InGaAsSb [P2221], Se substituting for Sb, 1 in 8
functional: PBEsol
substitution energy E_sub: -0.44 eV

Ag4Lu [I4/m]
functional: HSE06
calculated band-gap energy: 0.00 eV

monoclinic zirconium oxide [P2_1/c], zirconium-site sodium (NaZr), site fraction 1/8
functional: PBEsol
substitution energy E_sub: 11.80 eV

PbZrF6 (lead hexafluorozirconate), (110)-oriented slab, thickness of about 9 Å, with substitution of the outermost F by Br
functional: WC
CBM depth below vacuum: 3.72 eV

In4Zn3AgBa2 [C222], indium-site gallium (GaIn) (site 2 of 3), site fraction 1/12
functional: HSE06
substitution energy E_sub: 0.18 eV

Cd2MgS3 (010) surface [Cmc2_1], t_film = 10.6 Å
functional: PBEsol
ionization energy: 6.16 eV

ordered Ag2Cu2TiSe0.5S3.5 [C2], dopants close together
functional: LDA
remark: doubtful: it includes the strain energy of another functional's geometry
pairwise interaction energy ΔE_int (positive = repulsive): -0.002 eV

Ni3FeP2 [C2/c]
functional: r2SCAN
minimum nearest-neighbour distance: 2.134 Å

Zn2TlCsSb2 [P-3m1], neutral zinc-on-antimony antisite (ZnSb), supercell size: 24 atoms
functional: PBEsol
calculated HOMO-LUMO energy gap ΔEHL: 0.000 eV

PtY2N2 [I4/mmm], neutral platinum-on-yttrium antisite (PtY), relative to the pure elements, supercell of 25 atoms
functional: r2SCAN
formation energy: 6.78 eV

RuLiO3 (11-20) surface [R-3c], t_film = 7.6 Å
functional: r2SCAN
calculated band-gap energy: 0.00 eV

Cd4ZnSSe4 [Imm2]
functional: PET-MAD-S 1.6 (machine-learned potential)
atomic volume: 26.8 Å³/atom

RbO3 (rubidium ozonide) [P2_1/c], (010)-oriented surface, t_film = 11.3 Å
functional: r2SCAN
CBM depth below vacuum: 4.00 eV

MoTiGe4 [Pmn2_1]
functional: PBEsol
atomic volume: 15.9 Å³/atom

Rb2CuF5 [P4/mmm], neutral F vacancy (5-fold site), 32-atom cell, from the pure elements
functional: r²SCAN+D3(BJ)-ATM
formation energy: 2.33 eV

FeSb2O6, (100) film, about 9 Å thick, with Se for the outermost O
functional: r2SCAN
net magnetization: 0.44 μ_B/atom

ZnAuMgBa [R3m]
functional: PET-OMat-S (machine-learned potential)
atomic volume: 28.0 Å³/atom

hexagonal zirconium(II) oxide (10-10) surface, t_film = 12.1 Å
functional: HSE06
calculated band-gap energy: 0.00 eV

CrRu3 [P-6m2], (11-20) surface, 5.3 Å film
functional: r²SCAN+rVV10
surface energy: 3.54 J m⁻²

In2Ca2SrGe [Cmcm], neutral vacant germanium site (VGe), supercell size: 36 atoms
functional: HISS
density of states N(E) averaged over approximately EF ± 0.4 eV: 0.338 states/eV per atom

ordered Sn0.5Si0.5O2 [Cmmm], neutral fluorine interstitial (F_{i}), supercell size: 24 atoms
functional: r2SCAN
maximum atomic displacement in the host lattice: 0.923 Å

Al2Cu9Ge [P4/mmm]
functional: r2SCAN
lattice constant a: 3.643 Å
length of lattice vector c: 10.99 Å

Ta4Nb5 [I4/mmm]
functional: PBEsol
atomic volume: 17.6 Å³/atom

Rh2ScSi2 [I4/mmm], rhodium-site platinum (PtRh), site fraction 1/10
functional: r2SCAN
substitution energy E_sub: 0.17 eV

Laves phase Bi2Rb, bismuth-site indium (InBi), site fraction 1/16
functional: r2SCAN
remark: doubtful: the k-mesh, or the interpolation on it, may be too coarse
volume change per atom: 0.005 %

MoTiC [I4_1md]
functional: PET-OMat-S (machine-learned potential)
E_form: -0.42 eV per atom

Y2IrSi [Amm2], (010) surface, 10.3 Å film
functional: PBEsol
workfunction: 3.66 eV

ordered Zn0.2Cd0.4Hg0.4Se0.4Te0.6 [Cm]
functional: PET-OMAD-S (machine-learned potential)
E_form: -0.33 eV per atom

Co3Mn [R-3m]
functional: PBEsol
remark: doubtful
atomic volume: 10.2 Å³/atom

ZnIrMg4 [I4/m], iridium-site rhodium (RhIr), site fraction 1/10
functional: PBEsol
substitution energy E_sub: -0.16 eV

AlGa6AsSb6 [Imm2], antimony-site germanium (GeSb) (site 3 of 3), site fraction 1/12
functional: LDA
remark: doubtful: it includes the strain energy of another functional's geometry
substitution energy E_sub: 0.55 eV

L12 Ru3Nb, niobium-site hafnium (HfNb), site fraction 1/8
functional: r2SCAN
density of states N(E) averaged over approximately EF ± 0.4 eV: 1.083 states/eV per atom